We ran HSE06+D3(BJ)//r2SCAN+rVV10 on a 6-atom Pd cluster on bare Si(100), with buckled dimers (p(2×2)) (lowest form found, unreacted with the surface) (remark: the same calculation in r2SCAN+rVV10 missed its lab check; an atom lies within the surface; includes the cost of raising sunken adatoms to the surface; the intact adatom is only metastable; a larger cell may hold a lower, longer shape; rests on an intact structure that is metastable against reacting with the surface; the flat form isn't level) and found that its binding energy per atom against isolated adatoms (positive if bound) is 0.08 eV.